Calculated properties

- otherwise clean GaAs(001) with the β2(2×4) reconstruction, reaction Ga(CH3)2* → GaCH3* + CH3* (decomposition of an adsorbed fragment; the group's CH3 moves to a surface Ga atom that is two bonds from its site, and its Ga atom bonds to a surface As atom that is bonded to its site) at a threefold atom at the trench's edge and the dimer atom that it bears (Ga-CH3 and As-Ga(CH3)2), 2.55 nm² simulation cell: transition-state theory on RPBE//r2SCAN+rVV10 (remark: r2SCAN+rVV10 missed its lab check on barriers; the surface rearranged as it relaxed) log10 k (k in s⁻¹) at 400 °C 2.7, log10 k (k in s⁻¹) at 550 °C 4.5, log10 k (k in s⁻¹) at 700 °C 5.7
- amorphous mixed oxide of indium, gallium and zinc in the atomic proportions 1:2:1, Ga atom (bonded to 4 O at 1.79 to 1.90 Å) (the higher in coupling of 2 such), defect-free quenched configuration #1: r2SCAN with semicore states (remark: such values missed their lab check; a learned potential made the glass; the sign means little, as η is near 1) gallium-71 quadrupolar coupling C_Q 33.6 MHz
- gaseous ZnMe(Me-amd), name: (N,N'-dimethylacetamidinato)(methyl)zinc: ωB97M-V without VV10//ωB97X-D3(BJ) μ<sub>tot</sub> 2.73 D
- low-density a-InGaZnO<sub>4</sub> (ρ = 5.53 g/cm³), Ga atom (bonded to 4 O; 2.34 Å from the defect) at interstitial H (charge +1; as a hydroxyl; nearest metals Ga at 2.3 Å, Ga at 2.3 Å, Zn at 2.5 Å, In at 2.9 Å and In at 3.0 Å): HSE06 on r2SCAN geometries (remark: such values missed their lab check; a learned potential made the glass; includes a lasting rearrangement of the glass) gallium-71 quadrupolar coupling C_Q -22.9 MHz
- an isolated pair of neutral Hg and Pb atoms, lowest electronic state found, head-on collision, by centre-of-mass energy: scalar-relativistic ωB97M-V (remark: not checked against measurements) minimum approach distance at an energy of 300 eV 1.075 Å, minimum approach distance at an energy of 1000 eV 0.814 Å, minimum approach distance at an energy of 3000 eV 0.608 Å
- grain-boundary Al in fcc Cu (Σ7 twist, (111) plane), areal solute density 1/1.16 nm⁻²: r²SCAN (remark: only its sign was checked against measurements) change in ideal work of separation per segregant atom, Rice-Wang thermodynamic model, segregant at its most favourable site on either fracture surface (negative if embrittling) -0.11 eV, change in work of separation per unit area (solute at its most stable site on either fracture surface) -0.02 J m⁻²
- AlMe2Cl adsorbate on pristine Cu<sub>2</sub>O(111), 0.81 intact molecules per nm²: rev-vdW-DF2//r2SCAN+rVV10 (remark: not checked against measurements; the surface is metastable, as it has a lower form; at best metastable, as a reacted form is lower in r2SCAN+rVV10) adsorption energy with respect to 1/2 (AlMe2Cl)2(g) -1.87 eV
- unpassivated silicon (100) in the p(2×2) tilted-dimer structure, surface Si atom (bonded to 3 Si, and to O of the adsorbate; 0.4 Å below the adsorbate-free surface's top heavy atom) beside intact adsorbed CO2, at a coverage of 0.85/nm²: r2SCAN+rVV10 shortest Si–Si bond length 2.33 Å, largest bond length d(Si–Si) 2.34 Å, surface–adsorbate Si–O bond length 1.73 Å
- amorphous SiO2 with 4.1 OH per nm², etch step (*O)3Si(OH) + H2O(g) + NH3(g) → (*O)2Si(OH)2 + *OH + NH3(g) (H2O breaking the Si-O back bond, with NH3 as the proton's relay), at the Si that starts bonded to O at 1.59, O at 1.62, O at 1.64 and O at 1.65 Å, whose 1.62 Å bond breaks, 1.45 nm² cell: HSE06-D3(BJ)//r2SCAN+rVV10 (remark: not checked against measurements; a better way to the gas may need less; one patch of a glass that a learned potential made; one site of one small amorphous model; the surface is metastable, as it has a lower form) desorption energy of the gas-phase product 0.81 eV
- Mo (Im-3m), interstitial F, under 1 bar of F2, if no compound forms: PBEsol on rescaled r2SCAN geometries (remark: not checked against measurements) base-10 logarithm of the solid solubility of fluorine at 100 °C in atoms per matrix atom -27.1, base-10 logarithm of the solid solubility of fluorine at 400 °C in atoms per matrix atom -16.7, base-10 logarithm of the solid solubility of fluorine at 800 °C in atoms per matrix atom -11.9
- one manganese atom on an unsupported 1T-HfSe<sub>2</sub> monolayer with two selenium vacancies, one on each side, at the closest possible distance: HSE06+rVV10 on r2SCAN+rVV10 geometries (remark: the same calculation in r2SCAN+rVV10 missed its lab check; the empty opening is metastable) E<sub>b</sub> at the lowest-energy site, relative to the free atom (positive = bound) 2.40 eV, lowest-energy-site energy with respect to an adatom on the pristine monolayer -0.73 eV
- HCO adsorbed on Si-terminated tetragonal MoSi2(112): RPBE//rev-vdW-DF2 (remark: the same calculation in rev-vdW-DF2 missed its lab check) formation energy relative to CH<sub>4</sub>(g), H<sub>2</sub>O(g) and H<sub>2</sub>(g) 1.95 eV
- CH<sub>3</sub>C(O)CCHC(CCH)CH(CH)CH<sub>2</sub>* + O* → CH<sub>3</sub>C(O)CCHC(CCH)CH(C)CH<sub>2</sub>* + OH* step on the (10-15) surface of Ru: optB88-vdW//rev-vdW-DF2 (remark: the same calculation in rev-vdW-DF2 missed its lab check) activation energy relative to the separately adsorbed reactants 1.51 eV
- HfO<sub>4</sub>Si (I4<sub>1</sub>/amd, no. 141), Si on the Hf site, charge +2, spin 1, about C1 symmetry, nucleus: Si with 5 O at 1.70 to 1.91 Å and 1 Si at 2.52 Å, part of the defect, 2.68 Å from the atom with the most spin: PBEsol on HSE06 geometries (remark: a lower, rearranged state exists; the isotropic part lacks core polarization) ²⁹Si isotropic hf coupling (A<sub>xx</sub> + A<sub>yy</sub> + A<sub>zz</sub>)/3 1.85 MHz, anisotropic ²⁹Si hyperfine constant b (A∥ = a + 2b) -0.12 MHz
- missing O atom near the interface of amorphous HfO<sub>2</sub> with amorphous In<sub>3</sub>GaZn<sub>2</sub>O<sub>8</sub>, at a depth of 5.0 Å in amorphous In<sub>3</sub>GaZn<sub>2</sub>O<sub>8</sub> from interface 1, with 3 Ga and 1 Zn nearest neighbors: HSE (remark: one site in one model; shallow levels aren't counted; the defect moves or rebonds away from this site; a lower structure may be missing) equilibrium charge state over the entire bandgap of amorphous In<sub>3</sub>GaZn<sub>2</sub>O<sub>8</sub> 2 e
- bixbyite In<sub>2</sub>O<sub>3</sub>, Ag-for-In substitution, charge 0, on the In site with 6 O at 2.13 to 2.23 Å, atom: In with 6 O at 2.06 to 2.25 Å, 3.9 Å from the defect: r²SCAN In Bader charge q (ground state) 1.93 e, change in In Bader charge relative to the perfect crystal 0.00 e
- dissociation of H<sub>2</sub>O* into OH* and H* on N-terminated ε-TaN(10-11): RPBE//rev-vdW-DF2 (remark: not checked against measurements) surface reaction energy ΔE, each adsorbate in its own cell -1.62 eV
- CN* dissociation to C* and N* on Al<sub>3</sub>Ti(110) terminated by Al: optB88-vdW//rev-vdW-DF2 (remark: not checked against measurements) surface reaction energy ΔE, each adsorbate in its own cell -0.50 eV
- C (Fd-3m, no. 227), substitutional S: DD-RSH-CAM FWHM at 300 K of the luminescence from electron capture by a centre of charge +2 0.46 eV
- TiN(111), with a full layer of NH in the places of the next N, band of the N-H stretch of NH bonded to three Ti (12 modes per cell), 0.9 nm² cell: rev-vdW-DF2 (remark: an idealized termination) average length of the bonds undergoing the stretching vibration 1.025 Å
- amorphous mixed oxide of indium, gallium and zinc in the atomic proportions 3:1:2, O atom (bonded to 1 In and 2 Ga; 2.91 Å from the defect) at an O vacancy (charge 0; the missing O was bonded to 1 In, 1 Ga and 2 Zn; nearest metals Ga at 1.7 Å, Zn at 1.8 Å, Zn at 1.9 Å, In at 2.6 Å and Ga at 3.3 Å): r²SCAN (remark: such values missed their lab check; a learned potential made the glass) ¹⁷O quadrupolar coupling constant C_Q 4.86 MHz, electric field gradient asymmetry parameter 0.71
- H interstitial in amorphous Ga-Zn-O (Ga:Zn = 1:1), charge state +1, OH group bound to Ga (1.87 Å) and Zn (2.00 Å) through O, H···O distance to the next O 2.5 Å: r²SCAN (remark: a learned potential made the glass; this method's wavenumbers just missed their lab check) O-H stretching vibration wavenumber without anharmonic correction 3750 1/cm, interatomic distance of the O–H bond 0.966 Å, H Bader charge 0.60 e
- CaAg<sub>2</sub>Ge<sub>2</sub> (calcium silver germanide) (I4/mmm, no. 139), (001) single crystal, in-plane transport perpendicular to [100], fully diffuse surface scattering (p = 0): r2SCAN + a Boltzmann size-effect model (remark: not checked against measurements; its bulk resistivity comes from a calculation that missed its lab check) thin-film resistivity at 295 K and 5 nm thickness 29.8 μΩ cm, thin-film resistivity at 295 K and 10 nm thickness 22.8 μΩ cm, thin-film resistivity at 295 K and 20 nm thickness 18.5 μΩ cm
- wz-AlN:Ca,V with 16.7% Ca and 8.33% V as percentages of all cation sites, 0 GPa, Al<sub>36</sub>Ca<sub>8</sub>V<sub>4</sub>N<sub>48</sub> quasirandom supercell, single configuration: r²SCAN (remark: not checked against measurements) cell parameter a 3.222 Å, unit-cell parameter c 5.108 Å
- unimolecular gas-phase decomposition of P(NH<sub>2</sub>)<sub>2</sub> to P(NH<sub>2</sub>) + NH<sub>2</sub>: B2GP-PLYP-D3(BJ)//ωB97X-D3(BJ) (remark: not checked against measurements; a ground state's spin is unsure) BDE at 0 K 3.25 eV
- non-crystalline Si<sub>2</sub>N<sub>2</sub>O, one triplet O2 molecule, deepest energy well in a single cell, centered 3.23 Å from the closest atom of the undisturbed matrix, with a closest O–O contact of 3.07 Å: r2SCAN+rVV10 (remark: not checked against measurements; a learned potential made the glass; the search can miss sites where the gas takes an electron or reacts) E<sub>sol</sub> (vs. free gas, < 0 if bound) -0.38 eV, vibrational zero-point contribution to the solution energy E<sub>sol</sub> 0.02 eV
- amorphous In-Zn oxide (In:Zn = 1:5), In atom (bonded to 5 O; 2.32 Å from the defect) at an O vacancy (charge +2; the missing O was bonded to 3 In; nearest metals In at 2.1 Å, In at 2.3 Å, In at 2.9 Å, Zn at 2.9 Å and Zn at 3.1 Å): r²SCAN (remark: not checked against measurements; a learned potential made the glass; includes a lasting rearrangement of the glass; without the cell's charged background, about 0.2 eV higher per unit of positive charge; with the core hole its sign may differ) In 1s BE shift (initial state only) vs. mean In BE of the defect-free film -0.39 eV, initial-state chemical shift of the In 1s XPS binding energy from the same atom's defect-free value -0.27 eV
- hexagonal WC (P-6m2), r2SCAN structure: r2SCAN + Boltzmann transport with a constant mean free path (remark: this method missed its lab check) 295 K ordinary Hall coeff. (low field, B along a, − for electrons, + for holes) 8.83 ×10⁻¹⁰ m³/C, ordinary weak-field Hall coefficient at 295 K with the field along the c axis (negative for electron-like carriers) 14.3 ×10⁻¹⁰ m³/C, low-field ordinary Hall constant at 295 K, averaged over field directions (positive if hole-like) 10.7 ×10⁻¹⁰ m³/C
- HfO2, recoiling O atom, monoclinic baddeleyite structure, axes a < b < c, β = 99°, bonded to 4 Hf, 192-atom cell at 0 K, kicked along [1 0.07 0.37], 61° from pointing at a bonded neighbour, on a line that passes 0.9 Å from the O atom 2.8 Å ahead, one trajectory after a recoil of 27.1 eV: r2SCAN molecular dynamics recoil atom kinetic energy after 28.56 fs 5.73 eV, recoil atom kinetic energy after 42.1 fs 5.82 eV, recoil atom kinetic energy after 62.23 fs 2.59 eV, recoil atom kinetic energy after 95.34 fs 0.45 eV, recoil atom kinetic energy after 138.47 fs 0.20 eV, recoil atom kinetic energy after 210.56 fs 0.09 eV
- Al<sub>2</sub>O<sub>3</sub> (aluminum oxide), O recoil, corundum, PKA CN = 4 (Al), N = 190 atoms, T = 0 K, impulse ~3° off [10-10] and 39° off a PKA→ligand vector, impact parameter b = 0.2 Å for the O atom 2.9 Å ahead, one MD run with E<sub>PKA</sub> = 56.3 eV: PBEsol on r2SCAN geometries (remark: not checked against measurements) trajectory's peak potential energy above that of the defect-free crystal 38.06 eV
- GaP (gallium phosphide) (F-43m, no. 216), 1/2[1-10](111) slip, shuffle-type slip, 10×10²⁰ h⁺/cm³ of free carriers: LDA on r2SCAN geometries (remark: not checked against measurements) unstable SFE with out-of-plane relaxation only 1388 mJ/m²
- free-standing 2H-MoTe<sub>2</sub> monolayer with an adsorbed Al atom: HSE (remark: such sites, shapes and spins missed their lab check) Bader charge of Al for the defect in charge state 0 0.74 e, nearest-neighbour Al–Te distance in charge state -1 2.84 Å, z(Al) − z(outer atomic plane), charge state q = -1 1.90 Å, Bader charge of Al for the defect in charge state -1 0.71 e